{"formula": "SrIn5", "sg": "P6/mmm, no. 191", "case": "(10-10)-oriented surface, 17.9 Å film", "xc": "DFT-LDA", "density of states within about 0.2 eV of the Fermi level [states/eV per atom]": 0.615}
{"formula": "La3YSc2O6", "sg": "C2/m, no. 12", "xc": "DFT (r2SCAN)", "mean distance from Y to its 2 nearest neighbours [Å]": 2.142, "mean distance from Sc to its 2 nearest neighbours [Å]": 2.018}